DFT results

La3Y2Rh2 (C2/m) | r2SCAN | Drude plasma frequency 2.84 eV | Fermi velocity v_F (rms) 3.17 ×10⁵ m/s | resistivity–mean free path product (ρλ) 20.7 ×10⁻¹⁶ Ω m² | min. plasma freq. 2.31 eV | maximum Drude plasma frequency 3.37 eV | resistivity × MFP along the best axis 15.2 ×10⁻¹⁶ Ω m²
Cu2Au2Zn (C2/m, #12) | r2SCAN | Drude plasma frequency 8.57 eV | Fermi velocity v_F (rms) 12.0 ×10⁵ m/s | resistivity–mean free path product (ρλ) 8.13 ×10⁻¹⁶ Ω m² | min. plasma freq. 8.52 eV | maximum Drude plasma frequency 8.62 eV | resistivity × MFP along the best axis 7.78 ×10⁻¹⁶ Ω m²